When V2WAl [No. 40] is calculated with r2SCAN, the mean Bader charge (V) is 0.50 e, the mean Bader charge (W) is -1.75 e and the mean Bader charge (Al) is 0.76 e.

When Y3In2Te6 [No. 12] is calculated with r2SCAN+rVV10, the mean Bader charge (Y) is 1.82 e, the mean Bader charge (In) is 0.67 e and the mean Bader charge (Te) is -1.14 e.

When KAgO [No. 139] is calculated with r2SCAN, the mean Bader charge (K) is 0.82 e, the mean Bader charge (Ag) is 0.33 e and the mean Bader charge (O) is -1.15 e.

When CaCoAs [No. 129] is calculated with r2SCAN, the mean Bader charge (Ca) is 1.33 e, the mean Bader charge (Co) is 0.08 e and the mean Bader charge (As) is -1.41 e.

We ran r2SCAN+rVV10 on CdAt2 [P-3m1] and found that its mean Bader charge (Cd) is 0.77 e and its mean Bader charge (At) is -0.39 e.

We ran r2SCAN+rVV10 on Tl3PaU3Te8 [R-3m] and found that its mean Bader charge (Tl) is 0.50 e, its mean Bader charge (Pa) is 1.85 e, its mean Bader charge (U) is 1.67 e and its mean Bader charge (Te) is -1.04 e.

We ran r2SCAN on KSnPS4 [No. 14] and found that its mean Bader charge (K) is 0.86 e, its mean Bader charge (Sn) is 1.11 e, its mean Bader charge (P) is 1.60 e and its mean Bader charge (S) is -0.89 e.

When MgPt4 [No. 87] is calculated with r2SCAN, the mean Bader charge (Mg) is 1.65 e and the mean Bader charge (Pt) is -0.41 e.